* single Pd atom on freestanding 1T-PtSe2 monolayer with two Se vacancies at nearest sites on opposite faces: r2SCAN+rVV10 (remark: this method missed its lab check) binding energy (at its deepest site, against the free atom, positive if bound) 4.83 eV, energy relative to the free atom (at the transition state for passing through) -2.99 eV, energy relative to bulk Pd (at its deepest site) -0.39 eV, energy relative to bulk Pd (at the transition state for passing through) 1.45 eV, energy relative to an adatom on the pristine sheet (at its deepest site) -2.12 eV, energy relative to an adatom on the pristine sheet (at the transition state for passing through) -0.28 eV
* one Li atom on free-standing monolayer 1H-WS2 with one S vacancy in the upper face: rev-vdW-DF2 on r2SCAN+rVV10 geometries (remark: the same calculation in r2SCAN+rVV10 missed its lab check) binding energy (at its deepest site, against the free atom, positive if bound) 2.26 eV, energy relative to an adatom on the pristine sheet (at its deepest site) -0.97 eV
* one Nb atom on free-standing monolayer 1T-PtS2 with one S vacancy in the upper face: r2SCAN+rVV10 (remark: this method missed its lab check; a lower state that displaces an atom of the sheet isn't counted) binding energy (at its deepest site, against the free atom, positive if bound) 6.54 eV, energy relative to bulk Nb (at its deepest site) 0.22 eV
* single-atom Ru on a free-standing graphene monolayer with a C divacancy: RPBE on r2SCAN+rVV10 geometries (remark: the same calculation in r2SCAN+rVV10 missed its lab check) binding energy (at its deepest site, against the free atom, positive if bound) 6.54 eV, energy relative to the free atom (at the transition state for passing through) -4.89 eV, energy relative to an adatom on the pristine sheet (at its deepest site) -5.62 eV, energy relative to an adatom on the pristine sheet (at the transition state for passing through) -3.97 eV
* one Cr atom on free-standing monolayer 1T-SnS2 with two S vacancies, one in each face and as close as they can be: r2SCAN+rVV10 (remark: this method missed its lab check) binding energy (at its deepest site, against the free atom, positive if bound) 4.70 eV, energy relative to the free atom (at the transition state for passing through) -1.87 eV, energy relative to bulk Cr (at its deepest site) -0.95 eV, energy relative to bulk Cr (at the transition state for passing through) 1.88 eV, energy relative to an adatom on the pristine sheet (at its deepest site) -1.50 eV, energy relative to an adatom on the pristine sheet (at the transition state for passing through) 1.33 eV
* single Cu atom on Se-deficient freestanding monolayer InSe, one Se atom removed from the top surface: r2SCAN+rVV10 (remark: this method missed its lab check) binding energy (at its deepest site, against the free atom, positive if bound) 3.11 eV, energy relative to the free atom (at the transition state for passing through) -1.94 eV, energy relative to bulk Cu (at its deepest site) 1.03 eV, energy relative to bulk Cu (at the transition state for passing through) 2.19 eV, energy relative to an adatom on the pristine sheet (at its deepest site) -1.54 eV, energy relative to an adatom on the pristine sheet (at the transition state for passing through) -0.37 eV
* 1H-TaS2 monolayer, free-standing, with one top-side S point vacancy and one Li atom: RPBE on rev-vdW-DF2 geometries (remark: the same calculation in r2SCAN+rVV10 missed its lab check) binding energy (at its deepest site, against the free atom, positive if bound) 3.04 eV, energy relative to the free atom (at the transition state for passing through) 0.73 eV, energy relative to an adatom on the pristine sheet (at its deepest site) 0.22 eV, energy relative to an adatom on the pristine sheet (at the transition state for passing through) 4.00 eV
* Co/1H-WS2 free-standing monolayer with a four-S vacancy cluster made of two adjacent empty columns (one Co atom): rev-vdW-DF2 on r2SCAN+rVV10 geometries (remark: the same calculation in r2SCAN+rVV10 missed its lab check) binding energy (at its deepest site, against the free atom, positive if bound) 3.78 eV, energy relative to the free atom (at the transition state for passing through) -2.41 eV, energy relative to an adatom on the pristine sheet (at its deepest site) -1.27 eV, energy relative to an adatom on the pristine sheet (at the transition state for passing through) 0.09 eV
* one Zn atom on free-standing nanoporous graphene with a F-terminated one-ring pore (6 C atoms removed, 6 rim atoms each bonded to one F): r2SCAN+rVV10 (remark: this method missed its lab check; a lower state that displaces an atom of the sheet isn't counted; a site away from the opening is lower) binding energy (at its deepest site, against the free atom, positive if bound) 0.08 eV, energy relative to bulk Zn (at its deepest site) 1.60 eV, energy relative to an adatom on the pristine sheet (at its deepest site) 0.06 eV
* single Cu atom on free-standing graphene with an N-doped divacancy (4 rim C atoms replaced by N): rev-vdW-DF2 on r2SCAN+rVV10 geometries (remark: the same calculation in r2SCAN+rVV10 missed its lab check) binding energy (at its deepest site, against the free atom, positive if bound) 5.24 eV, energy relative to an adatom on the pristine sheet (at its deepest site) -4.86 eV
* one Zr atom on free-standing monolayer 1H-MoS2 with O in place of one S of the upper face: r2SCAN+rVV10 (remark: this method missed its lab check; a lower state that displaces an atom of the sheet isn't counted) binding energy (at its deepest site, against the free atom, positive if bound) 4.15 eV, energy relative to bulk Zr (at its deepest site) 1.81 eV, energy relative to an adatom on the pristine sheet (at its deepest site) -1.19 eV
* one Na atom on free-standing graphene with a single C vacancy, at 6% biaxial tension: RPBE on r2SCAN+rVV10 geometries (remark: the same calculation in r2SCAN+rVV10 missed its lab check) binding energy (at its deepest site, against the free atom, positive if bound) 2.23 eV, energy relative to an adatom on the pristine sheet (at its deepest site) -1.23 eV
* one Al atom on free-standing pristine monolayer 1H-MoS2: rev-vdW-DF2 on r2SCAN+rVV10 geometries (remark: the same calculation in r2SCAN+rVV10 missed its lab check) binding energy (at its deepest site, against the free atom, positive if bound) 1.50 eV, energy relative to the free atom (at the transition state for passing through) 2.31 eV
* K on free-standing 1L h-BN with a V_B whose 3 under-coordinated rim atoms are replaced by O: HSE06+rVV10 on r2SCAN+rVV10 geometries (remark: the same calculation in r2SCAN+rVV10 missed its lab check) binding energy (at its deepest site, against the free atom, positive if bound) 0.45 eV, energy relative to the free atom (at the transition state for passing through) 5.96 eV, energy relative to an adatom on the pristine sheet (at its deepest site) -0.26 eV, energy relative to an adatom on the pristine sheet (at the transition state for passing through) 6.15 eV
* one Sn atom on free-standing nanoporous graphene with a H-terminated one-ring pore (6 C atoms removed, 6 rim atoms each bonded to one H): rev-vdW-DF2 on r2SCAN+rVV10 geometries (remark: the same calculation in r2SCAN+rVV10 missed its lab check) binding energy (at its deepest site, against the free atom, positive if bound) 1.39 eV, energy relative to the free atom (at the transition state for passing through) 0.32 eV, energy relative to an adatom on the pristine sheet (at its deepest site) -0.92 eV, energy relative to an adatom on the pristine sheet (at the transition state for passing through) 0.79 eV
* Mo (Im-3m), Ti-C pair (Ti on Mo's site and interstitial C), 108-site supercell, 1.93 Å apart, sharing 4 host neighbours, C beside 5 Mo: r2SCAN meta-GGA (remark: not checked against measurements; the interaction reaches far, so further shells and periodic images may matter) binding energy (positive if they attract) 0.308 eV